Computed values

Within DFT (r2SCAN), an O atom (bonded to 3 Ga at 1.87 to 2.03 Å) in a-In–Ga–Zn–O with cation ratio In:Ga:Zn = 1:4:1 (melt-quench model no. 4, without defects) (remark: such values missed their lab check; a learned potential made the glass) is found to have a nuclear quadrupole coupling constant C_Q of ¹⁷O of 5.60 MHz and an EFG asymmetry parameter η of 0.61.
the splitting of surface-bound MoBr4 into adsorbed MoBr3 and one bromine adatom on the silicon-terminated (110) face of Mo3Si precovered with 14.8 hydrogen atoms per square nanometer (cell cross-section 1.35 nm^2) was studied in harmonic transition-state theory on r2SCAN+rVV10//rev-vdW-DF2 (remark: the same calculation in rev-vdW-DF2 missed its lab check on clean surfaces' barriers; the layer rearranges into a higher form than its reference, and a lower one may exist; may be too fast, as any rise to the separated fragments isn't counted), where its log10 of the reactive uptake coefficient at 300 °C, excluding site blocking by the layer equals 0.0.
F-substituted 2H-MoSe2 (P63/mmc, 2.08% of Se replaced, N_F = 6.7×10²⁰ cm⁻³) (bulk, supercell with neutral dopants, fixed undoped r2SCAN+rVV10 lattice, Wyckoff site symmetry m, spin-orbit coupling omitted) was studied in TASK on r2SCAN+rVV10 geometries (remark: not checked against measurements; another form is close in energy, and other methods may prefer it), where its change in energy on doping of the lowest component of the split majority-spin conduction band edge equals -0.074 eV, its fraction of the majority-spin conduction-band-edge spectral weight in the lowest of its split levels equals 14 %, its ΔE on doping (2nd-lowest sublevel of the split CB edge, majority spin) equals 0.012 eV and its spectral weight of the second-lowest level into which the conduction band edge splits, majority spin equals 70 %.
Within transition-state theory on RPBE with PBEsol's prefactor, a single Rh adatom at an A step (with a square microfacet), with Zn in every second site of its edge, of Rh(111) (remark: the same calculation in r2SCAN+rVV10 missed its lab check on barriers; the added element's arrangement is assumed; the prefactor is assumed, and may be tenfold off) is found to have a push-out rate per path for descending the step at 25 °C of 1e+09 s⁻¹, a push-out rate per path for descending the step at 100 °C of 5.6e+09 s⁻¹, a push-out rate per path for descending the step at 250 °C of 4e+10 s⁻¹ and a push-out rate per path for descending the step at 400 °C of 1.2e+11 s⁻¹.
Within HSE06 ΔSCF on r2SCAN geometries, a Si_As-Si_Ga pair in zincblende GaAs (space group F-43m) (charge 0, atom: Si with 1 Si at 2.34 Å and 3 Ga at 2.40 Å, part of the defect) (remark: such values missed their lab check; one k-point can split like atoms by about 0.3 eV; the frozen core may make Si's shifts 10 to 20% too large) is found to have a Si 2p binding energy minus that of silicon substituting for gallium in charge state +1 of -2.42 eV.
Within LAK on r2SCAN geometries, an O atom (bonded to 2 In, 1 Ga and 1 Zn; 3.24 Å from the defect) at an O vacancy holding one H (charge -1; as H on metal; the missing O was bonded to 1 In and 2 Ga; nearest metals Ga at 1.7 Å, Ga at 1.8 Å, In at 2.4 Å, Zn at 2.8 Å and Zn at 3.2 Å) in InGaZnO4 (amorphous) (remark: such values missed their lab check; a learned potential made the glass; metals trap two of the electrons, and in HSE06 such forms are almost never as stable as charge +1) is found to have a nuclear quadrupole coupling constant C_Q of ¹⁷O of -1.65 MHz.
Ni(CH2CHCH2)2(ads) on NiSi2(111) (Si-term., 2.6 N(CH3)2/nm² preadsorbed) (cell cross-section 1.15 nm^2) was studied in optB88-vdW//rev-vdW-DF2 (remark: the same calculation in rev-vdW-DF2 missed its lab check on clean surfaces), where its ΔE_ads (negative for stable adsorption) equals -2.27 eV and its weakening of adsorption relative to the clean surface (positive if weaker) equals 0.72 eV.
Within r2SCAN on r2SCAN+rVV10 geometries, a C atom (bonded to N and 3 C; C-N 1.47 Å, C-C 1.53 Å) of intact adsorbed Mo(NtBu)2(NMe2)2 on pristine Ru(0001) (coverage = 0.63/nm2) (remark: partly dissociated, with a bond stretched by over 18%) is found to have an atoms-in-molecules (AIM) charge on C in the ground state of 0.43 e, a Bader charge of C with the core hole (hole charge included) of -0.66 e and an adsorbate's uptake of Bader electrons in response to core ionisation (overstates the charge transfer) of 0.68.
Within rev-vdW-DF2 on r2SCAN+rVV10 geometries, the reaction As-Se + NH3 → As-NH2 + H-Se of one molecule with one As-Se bond in amorphous phase of As2Se3 (one scissile bond of 2.46 Å selected for a low-lying transition state, with 3 Se around the target As and 2 As around the leaving Se, whose other bond is at 91° to it) (remark: not checked against measurements; a learned potential made the glass) is found to have a ΔE(free molecule + empty glass → pre-reaction complex) of -0.28 eV.
Within HSE06 on r2SCAN geometries, a Zn atom (bonded to 4 O; 3.82 Å from the defect) at interstitial H (charge +1; as a hydroxyl; nearest metals Zn at 2.3 Å, Zn at 2.5 Å, In at 2.6 Å, In at 2.9 Å and Zn at 2.9 Å) in amorphous In-Zn mixed oxide with a molar In-to-Zn ratio of 1:3 (remark: such values missed their lab check; a learned potential made the glass; includes a lasting rearrangement of the glass) is found to have a ⁶⁷Zn NQCC (C_Q) of 20.3 MHz.
Within DFT (r2SCAN), a Zn atom (bonded to 5 O; 3.92 Å from the defect) at interstitial H (charge -1; as H on metal; nearest metals Zn at 1.6 Å, In at 1.9 Å, Zn at 2.1 Å, Zn at 2.6 Å and Zn at 3.2 Å) in amorphous In-Zn mixed oxide with a molar In-to-Zn ratio of 1:2 (remark: not checked against measurements; a learned potential made the glass; usually not the lowest form at this charge; without the cell's charged background, about 0.2 eV higher per unit of positive charge; with the core hole its sign may differ) is found to have an initial-state contribution to the Zn 1s binding energy shift from the average over Zn atoms in the defect-free film of -0.15 eV and an initial-state contribution to the Zn 1s binding energy shift, referenced to the same atom with no defect present of 0.03 eV.
Within DFT (r2SCAN), a Ga atom (bonded to 4 O at 1.80 to 1.92 Å) in amorphous In-Ga mixed oxide with a molar In-to-Ga ratio of 1:5 (melt-quench model no. 8, without defects) (remark: such values missed their lab check; a learned potential made the glass) is found to have a C_Q(⁷¹Ga) of 19.2 MHz and an EFG asymmetry parameter η of 0.70.